Computed values

formula & symmetry & case & method & remark & specific surface energy [J/m²] \\
\hline
SrPb2Te3 & P-3m1, #164 & (11-20) surface plane, 4.6 Å thick layer & r2SCAN+rVV10 & doubtful: it includes the strain energy of another functional's geometry & 0.40 \\
ordered FrBr0.4I0.6 & C2/m, #12 & (110) surface plane, 10.1 Å thick layer & r²SCAN & - & 0.19 \\
Ir4Al & I4/m & (001) surface, 9.6 Å film & r²SCAN & - & 2.98 \\
Cs2PdH4 & P42/mnm, #136 & (100) surface plane, 6.1 Å thick layer & HSE & - & 0.15 \\
Ir3Zn7 & C2/m & (100) surface, 13.3 Å film & BEEF-vdW & doubtful: it includes the strain energy of another functional's geometry & 1.58 \\
HfCuGe2 & P4/nmm, #129 & (100) surface plane, 9.4 Å thick layer & HISS+SOC & doubtful: it includes the strain energy of another functional's geometry & 1.96 \\
RaGaAs & P3m1, #156 & (11-20) surface plane, 8.7 Å thick layer & GGA-PBEsol & - & 0.46 \\
ZnIn8 & I4/mmm, #139 & (100) surface plane, 9.9 Å thick layer & DFT-LDA & doubtful: it includes the strain energy of another functional's geometry & 0.57 \\
orthorhombic nickel monogermanide & - & (010) surface plane, 5.1 Å thick layer & vdW-DF-cx & doubtful: it includes the strain energy of another functional's geometry & 1.86 \\
CaMgGe & Pnma, #62 & (100) surface plane, 14.8 Å thick layer & GGA-PBEsol & - & 0.91 \\
BaAgVTe3 & P21/m & (001) surface, 9.5 Å film & PET-OMat-S (machine-learned potential) & - & 0.23 \\
Ta8W & I4/mmm, #139 & (100) surface plane, 9.8 Å thick layer & HSE & doubtful: it includes the strain energy of another functional's geometry & 2.63 \\